Simulation summary

| compound | symmetry | method | result |
|---|---|---|---|
| SbAsO4 | C2/c | DFT-HSE06 | computed minimum direct energy gap 4.08 eV; computed SOC-corrected band gap 3.97 eV; computed direct band gap with SOC 4.09 eV |
| Ca2ZrSnN4 | P2/m | DFT-r2SCAN | B0 163 GPa |
| CaB9N | R-3m, rhombohedral | DFT-HSE06 | computed Eg 1.45 eV |
| Gd2Re2C3 | C2/m, monoclinic | DFT-r2SCAN | computed SOC-corrected band gap 0.00 eV |